Calculated properties

[DD-PBE0 on HSE06 geometries] 4H-SiC [P63mc], F on C's site next to interstitial O, 4H polytype, charge 0, spin 1/2, on the quasi-cubic site of C, about Cs symmetry, nucleus: C with 4 Si at 1.87 to 1.89 Å, 4.54 Å from the atom with the most spin, mean of 2 alike (remark: probably depends on the cell's size): carbon-13 contact hyperfine coupling = 16.7 MHz, axial component b of the carbon-13 hyperfine tensor (A∥ = a + 2b) = 0.43 MHz, Voronoi spin population of the atom = 0.007 electrons